At the r2SCAN+rVV10 level, isopropoxodimethylaluminium adsorbed on a full inhibitor layer of bis(dimethylamino)dimethylsilane (bound by SiMe2(NMe2)2 + H* → SiC4H12N* + C2H7N; 1.8 per nm²), less one molecule per cell, on amorphous Al2O3 with 7.2 OH/nm² (cell footprint 1.11 nm²) (remark: one patch of a glass that a learned potential made; the slab has a lower form) shows a shortest distance from the molecule's Al to the surface's O of 1.89 Å, a shortest distance from the molecule's O to the surface's Al of 1.88 Å, a height of the precursor's Al above the undisturbed layer's top heavy atom of -1.7 Å and a net Bader charge of the adsorbed molecule of 0.01 e.

According to r2SCAN+rVV10, trimethylaluminium adsorbed on model SiOCH: methylated a-SiO2, 2.8 Si-CH3 nm⁻², 1.4 OH nm⁻² (cell footprint 1.45 nm²) (remark: one patch of a glass that a learned potential made; the slab may have a lower form) has a shortest distance from the molecule's Al to the surface's O of 2.04 Å and a net Bader charge of the adsorbed molecule of 0.05 e.

According to r2SCAN+rVV10, trimethylaluminium adsorbed on TiN(111) terminated by a full O overlayer where the next N plane would sit, with one H per three O (cell footprint 0.93 nm²) has a shortest distance from the molecule's Al to the surface's O of 1.91 Å and a net Bader charge of the adsorbed molecule of 0.10 e.